TiRuCN (R3m, #160) by r²SCAN -> ρ$_{calc}$ 7.158 g/cm³, average nearest-neighbor distance 2.015 Å, cell parameter a 3.098 Å, c 14.64 Å, ⟨d$_{NN}$⟩ (Ru site, 6-fold coordination) 2.202 Å
Pb$_{5}$Bi (R32, #155) by GGA-PBEsol -> ρ$_{calc}$ 11.56 g/cm³, average nearest-neighbor distance 3.461 Å, cell parameter a 6.000 Å, c 17.21 Å, ⟨d$_{NN}$⟩ (Bi site, 12-fold coordination) 3.480 Å